## Mo (Im-3m), cleavage through a sheet of Al on Mo sites in the (100) plane, 2.52 Al per nm² or 1 per 4 primitive cells of the plane, neutral cell, cut between atomic planes 1.58 Å apart
r2SCAN+rVV10 on r2SCAN geometries results
remark: not checked against measurements; r2SCAN probably overstates the clean faces' magnetism
ideal work of separation to form two relaxed surfaces: 6.95 J m-2

## SiH₂I on NbSi₂(101̄2) with Si termination and an I precoverage of 5.2 per nm², 1.53 nm² cell
rev-vdW-DF2 results
remark: this method missed its lab check on clean surfaces; the surface itself rearranges; an adsorbed state may be short-lived; a bond is so stretched that an adsorbate may be little more than its pieces; the clean surface was searched harder than the layer
adsorption energy penalty vs. the clean surface (positive = weaker binding): 0.64 eV

## Si(111), with one H on each top Si atom, after 7.8 exchanges per nm² of H for Br, one impact of a neutral 25 eV Ar atom, incident along the normal, aimed at a point 0.1 Å from the highest Si atom, on a line that passes 0.10 Å from Br 2.2 Å above the top and 0.10 Å from Si at the top, slab at 0 K
r2SCAN molecular dynamics results
remark: not checked against measurements; one trajectory, not a mean
outgoing kinetic energy of the scattered argon projectile: 4.67 eV
energy ratio E_1/E_0 of the scattered Ar projectile: 18.7 %
polar emission angle of reflected argon, measured from the target normal: 14 deg
angle between the incident and final velocities of the scattered Ar: 166 deg

## V-doped 2H-MoTe₂ (P63/mmc) with 3.12% of Mo sites substituted (4.1×10²⁰ cm⁻³), bulk layered crystal, periodic array of neutral dopants, at the undoped r2SCAN+rVV10 lattice, no spin-orbit coupling
LAK on r2SCAN+rVV10 geometries results
remark: not checked against measurements
host-core-aligned shift of the valence band maximum (VBM) with doping: 0.054 eV
valence-band-edge spectral weight after doping: 90 %
VBM weight on V: 5.6 %
difference in valence band edge energy between spin channels (minority minus majority): 0.021 eV
CBM shift upon doping, with host-core alignment: 0.020 eV
spectral weight P_Km(k) of the conduction band edge state: 99 %

## a-In-Zn-O (cation ratio In:Zn = 5:1), In atom (with a share of the trapped electrons; neighbours O at 2.08, 2.08 and 2.15 Å; nearest metal In at 2.97 Å; 2.36 Å from the defect) at an O vacancy holding one H (charge -1; as H on metal; the missing O was bonded to 4 In; nearest metals In at 1.7 Å, In at 2.4 Å, In at 2.4 Å, In at 2.8 Å and Zn at 3.4 Å)
DFT (r2SCAN) results
remark: a learned potential made the glass; metals trap two of the electrons, and in HSE06 such forms are almost never as stable as charge +1
change in s-orbital occupation in the atomic sphere relative to the same atom in the defect-free structure: 0.13

## CoSi₂(111) (bare, Si-Co-Si termination), Cl atom (bonded to Sn; one of 2 alike) of intact adsorbed SnCl4, coverage 0.91 per nm²
RPBE ΔSCF on r2SCAN+rVV10 geometries results
remark: its lab check passed, but had no case like this; partly dissociated, with a bond stretched by over 18%; at best metastable, as a reacted form is lower
BE(Cl 2p3/2) relative to the Fermi edge with single-line experimental calibration: 198.04 eV

## gaseous CoCp, name: (cyclopentadienyl)cobalt
binary-encounter-Bethe (BEB) theory on G0W0 levels//ωB97X-D3(BJ) results
remark: not checked against measurements
electron-impact ionisation rate coefficient for Maxwellian electrons at kT = 2 eV: 1.2e-15 m³/s
electron-impact ionisation rate coefficient for Maxwellian electrons at kT = 3 eV: 6.5e-15 m³/s
electron-impact ionisation rate coefficient for Maxwellian electrons at kT = 5 eV: 3.1e-14 m³/s
electron-impact ionisation rate coefficient for Maxwellian electrons at kT = 10 eV: 1.3e-13 m³/s

## Mo replacing Ru at the coincidence heterointerface of RuAl(110) and the Si-terminated (111) face of 3C-SiC, one solute atom per 1.64 nm², matched at 13:20 surface cells, rotated by 16.1°, SiC strained by 0.8% and -1.3%
RPBE results
remark: not checked against measurements; an idealized interface, with no sites tried inside the SiC
min E_seg vs. substitutional solute in bulk RuAl (E_seg < 0: segregation favored): -0.55 eV

## Ta₃₆Ti₂₄N₄₀ in the amorphous state, melt-quenched
DFT (PBEsol) results
remark: one sample is partly crystalline; a learned potential made the glass
mass density (ρ_m): 10.8 g/cm^3

## lanthanum-doped o-HfO₂ (Pbcn), dopant content 6.25% of cation sites, compensating oxygen-vacancy content 1.56% of oxygen sites, clamped to the polar phase's (001) plane at -2% biaxial strain, in its own lowest orientation, one quasi-random Hf30La2O63 cell
r2SCAN+rVV10 results
remark: not checked against measurements
total energy relative to the ferroelectric orthorhombic (Pca2_1) film: 44.3 meV per formula unit

## the gas-phase reaction HfCpCl3 + Si(OCH3)(OSiH3)3 → Hf(CH3O)Cl3 + Si(OSiH3)3(cyclo[CHCHCHCHCH]), second reactant: a molecular model of a methoxy group; surface modeled: silica
transition-state theory with Eckart tunneling on r2SCAN-D4//ωB97X-D3(BJ) results
remark: not checked against measurements; another of the model's groups binds in the highest saddle, which may lie too low
log₁₀[k_∞(100 °C)/(cm³ molec⁻¹ s⁻¹)]: -35.7
log₁₀[k_∞(200 °C)/(cm³ molec⁻¹ s⁻¹)]: -32.0
log₁₀[k_∞(300 °C)/(cm³ molec⁻¹ s⁻¹)]: -29.5
log₁₀[k_∞(400 °C)/(cm³ molec⁻¹ s⁻¹)]: -27.7

## gaseous [MgBr2]2, name: magnesium dibromide dimer
binary-encounter-Bethe (BEB) theory on G0W0 levels//ωB97X-D3(BJ) results
remark: not checked against measurements
electron-impact ionisation rate coefficient for Maxwellian electrons at kT = 2 eV: 6.8e-16 m³/s
electron-impact ionisation rate coefficient for Maxwellian electrons at kT = 3 eV: 5.8e-15 m³/s
electron-impact ionisation rate coefficient for Maxwellian electrons at kT = 5 eV: 3.7e-14 m³/s
electron-impact ionisation rate coefficient for Maxwellian electrons at kT = 10 eV: 1.8e-13 m³/s

## antipolar orthorhombic Pbca ZrO₂ with 1.56% uncompensated O vacancies on the O sites, clamped to the polar phase's (111) plane at -2% biaxial strain, in its own lowest orientation, Zr32O63 cell
HSE06 on r2SCAN+rVV10 geometries results
remark: not checked against measurements
calculated band gap (counting any defect levels): 2.40 eV

## bimolecular gas-phase exchange WHBr₄ + SiH₄ → WH₂Br₃ + SiH₃Br
ωB97X-D3(BJ) results
R_W–Br (reacting bond in reactant 1): 2.42 Å
first-reactant Mayer bond order for the W–Br bond that undergoes reaction: 1.16
q(W) (Hirshfeld, reactant 1): 0.38 e
Si–H bond length (reacting bond, second reactant): 1.48 Å
Si-H Mayer BO (reacting bond, reactant 2): 0.96
net atomic charge of Si in the second reactant from Hirshfeld analysis: 0.29 e

## the first transition state in the aqueous oxidation of the Al-N bond of Al(OH)2(H2O)-NH2 (a cluster model of AlN) by Br2, 3 further explicit waters, etchant at 1 mol/L, multistep oxidation; at this point: N-Br forms
ωB97M-V/SMD//B3LYP-D4 results
Wiberg bond index of the Al–N bond to the leaving group: 0.63
intrinsic atomic orbital (IAO) charge on the Al center: 1.52 e
IAO charge on the leaving N: -1.08 e

## an extra N atom in amorphous W4N, mean over cells, no tunneling
PBEsol + harmonic transition-state theory on rescaled r2SCAN geometries and vibrations results
remark: not checked against measurements; the glass itself settled at a site, which makes this unsure; the glass itself settled at a saddle, which makes this unsure; exchange with the host's own atoms wasn't searched, and may be easier; for H in metallic glasses such barriers are mostly above the measured ones; a learned potential made the glass; may be off by several orders of magnitude
decimal logarithm of diffusivity D in m²·s⁻¹ at T = 25 °C: -42.0
decimal logarithm of diffusivity D in m²·s⁻¹ at T = 100 °C: -34.9
decimal logarithm of diffusivity D in m²·s⁻¹ at T = 400 °C: -22.2

## sapphire (aluminium oxide), carbon–fluorine complex (C_Al–F_O), charge +1, spin 1/2, about C1 symmetry, nucleus: Al with 6 O at 1.76 to 2.17 Å, 3.14 Å from the atom with the most spin
DD-PBE0 on HSE06 geometries results
remark: the isotropic part lacks core polarization
a_iso(²⁷Al): 12.2 MHz
b(²⁷Al) = (A_∥ − A_iso)/2: 1.32 MHz

## reaction Si2H6* → 2 SiH3* on Si-terminated tetragonal WSi2(112) precovered with 9.6 CO per nm², 1.24 nm² cell
RPBE//rev-vdW-DF2 results
remark: the layer has a lower arrangement that the search missed; the saddle has no imaginary mode on a rigid slab; the surface itself rearranges; counts from the reactant's rearranged layer; the top may be too high, as its layer is in a higher form than the reactant's; the search may have missed a lower arrangement of the layer; may include a further rebuilding of the surface; the layer is metastable; DFT didn't follow the whole path
E_a,app (from the gas-phase reactant): 2.75 eV
change in apparent activation energy relative to the clean surface, both measured from the gas phase: 1.81 eV

## Sb ad-cluster of 5 atoms on Ag(111), unreacted with the surface
r2SCAN+rVV10 results
remark: this method missed its lab check
E_upright/heaped − E_flat: 0.92 eV

## pristine Ru(0001), band of the C-C stretch of CH bonded to two C, Pt and Ru (mixed with the bend of CH bonded to two C, Pt and Ru; the lower in wavenumber of 2 such; 2 modes per cell) at the reacting site after the step Pt(MeCp)Me3 → C9H15Pt* + H* (Pt(MeCp)Me3 dissociates at a C-H bond of the ring's methyl), 1.0 nm² cell
r2SCAN+rVV10 results
remark: such values missed their lab check in r2SCAN+rVV10; the product may have lower forms
ω_harm (intensity-weighted mean): 955 cm^-1

## hafnium zirconate (Pc), tungsten–yttrium complex (W_Hf–Y_Hf), polar orthorhombic phase, Hf and Zr in alternate (001) planes, charge 0, spin 1/2, about C1 symmetry, nucleus: W with 7 O at 1.89 to 2.25 Å, part of the defect and with the most spin
DD-PBE0 on HSE06 geometries results
remark: transition-metal guests' couplings missed their lab check; much of the isotropic part may be the PAW potential's error; the PAW potential made test molecules' isotropic parts too large; the orbital term is left out, and may be large; the isotropic part lacks core polarization
¹⁸³W isotropic hyperfine coupling constant: -190 MHz

## RhCl(CO)₂* + Si* -> Rh(CO)₂* + SiCl* on Rh (100)
optB88-vdW//rev-vdW-DF2 results
remark: the same calculation in rev-vdW-DF2 missed its lab check; a lower path, on which other bonds change too, may exist
activation barrier with respect to the separately adsorbed reactants: 0.76 eV

## amorphous In-Ga oxide (In:Ga = 1:2), Ga atom (bonded to 5 O; 2.36 Å from the defect) at an O vacancy holding two H (charge +2; as one H on metal and a hydroxyl; the missing O was bonded to 1 In and 2 Ga; nearest metals Ga at 1.9 Å, In at 2.2 Å, Ga at 2.5 Å, Ga at 2.8 Å and Ga at 3.6 Å)
DFT (r2SCAN) results
remark: such values missed their lab check; a learned potential made the glass
⁷¹Ga quadrupole coupling constant (C_Q): 11.3 MHz
EFG asymmetry parameter η: 0.29

## α-cristobalite SiO2(101) with 4.9 single silanols per nm², band of the C-O stretch of CO bonded to Ru (the higher in wavenumber of 2 such; one mode per cell) at the reacting site before the step O-Ru(C5H5)(CO)2* + H2O → O-Ru(OH)(CO)2* + CpH (earlier: RuCpEt(CO)2 binds at O-H and loses Et as C2H6), 1.6 nm² cell
rev-vdW-DF2 results
remark: such values missed their lab check in r2SCAN+rVV10
vibrational frequency in the harmonic approximation: 2038 cm^-1

## RuF₅* → RuF₄* + F* on Ru-precovered, Al-terminated RuAl(100) (22.3 Ru/nm²), 1.07 nm² cell
r2SCAN+rVV10//rev-vdW-DF2 results
remark: the same calculation in rev-vdW-DF2 missed its lab check on clean surfaces' barriers; the layer rearranges into a lower form than its reference; an adsorbed state may be short-lived; it may split as it lands; the layer has a lower arrangement that the search missed; may include the slab's own magnetism; counts from the reactant's rearranged layer; the layer is metastable; further bonds break past the saddle
activation energy (E_a) relative to the adsorbed reactant state: 0.88 eV

## zinc-blende ZnSe (F-43m), Ge on Zn's site, net spin 1 μB at charge +1 and 0 μB at charge 0
DFT (r2SCAN) results
remark: such energies were too low in their lab check
E_em for electron capture at q = +1 (vertical, if radiative): 0.54 eV
vertical optical transition energy for electron ionization at q = 0: 1.31 eV
E_em for hole capture at q = 0 (vertical, if radiative): 0.56 eV
E_abs for hole photoemission to the valence band from q = +1 (vertical): 1.33 eV

## gas-phase dissociative ionization e⁻ + SbCl2(OiPr) → SbCl2⁺ + OiPr + 2 e⁻
CCSD(T)//ωB97X-D3(BJ) results
remark: not checked against measurements
reaction threshold energy from thermochemistry at 0 K: 11.62 eV

## initially bare hexagonal La₂O₃(0001) surface with 2 F in place of each of 7.5 O per nm², reaction O(surface) + 2 HF(g) → 2 F(surface) + H2O(g), 1.20 nm² cell
rev-vdW-DF2//r2SCAN+rVV10 results
remark: not checked against measurements; a rebuilt layer, which a real surface needn't reach
ΔE_r averaged over coverage from 0 to this value: -3.15 eV
average ΔE of reaction over the coverage range from 5.8 per nm² to the present coverage: -3.29 eV

## amorphous In-Ga-Zn oxide (In:Ga:Zn = 2:3:1), O atom (bonded to 2 In, 1 Ga and 1 Zn; 3.36 Å from the defect) at interstitial H (charge -1; as H on metal; nearest metals In at 1.8 Å, Ga at 1.9 Å, In at 2.5 Å, Zn at 2.6 Å and In at 3.2 Å)
DFT (r2SCAN) results
remark: not checked against measurements; a learned potential made the glass; usually not the lowest form at this charge; without the cell's charged background, about 0.2 eV higher per unit of positive charge; with the core hole its sign may differ
initial-state oxygen 1s core-electron binding energy minus its mean value in the film without defects: 0.78 eV
initial-state O 1s core-level binding energy shift relative to the same atom in the defect-free structure: 0.31 eV

## a-In-Ga-O (cation ratio In:Ga = 1:5), In atom (bonded to 5 O; 3.20 Å from the defect) at interstitial H (charge -1; as H on metal; nearest metals In at 1.8 Å, In at 2.0 Å, Ga at 2.8 Å, Ga at 2.8 Å and In at 3.2 Å)
LAK on r2SCAN geometries results
remark: such values missed their lab check, which had only other elements; a learned potential made the glass; usually not the lowest form at this charge; includes a lasting rearrangement of the glass
¹¹⁵In quadrupole coupling C_Q (eQV_zz/h): -264 MHz

## pristine (101̄0) face of GaN, ordered monolayer of the sulfonic acid C10H5F17O3S (R-SO3H → RSO3* + H*, R = 1H,1H,2H,2H-perfluorodecyl, H* on a surface anion), 3.04 molecules per nm², 1 per cell
r2SCAN+rVV10 on rev-vdW-DF2 geometries results
remark: not checked against measurements
reaction energy per molecule relative to the uncoated surface and gas-phase molecules (negative = favorable): -4.96 eV

## gallia (R3̄c), corundum-type structure, in tension along [10-10], other stresses relaxed
RPBE results
tensile Cauchy stress σ at a strain of 1%: 2.33 GPa
tensile Cauchy stress σ at a strain of 2.5%: 5.41 GPa
tensile Cauchy stress σ at a strain of 5%: 9.34 GPa
tensile Cauchy stress σ at a strain of 6.2%: 10.6 GPa
tensile Cauchy stress σ at a strain of 7.5%: 11.2 GPa
tensile Cauchy stress σ at a strain of 8.4%: 11.3 GPa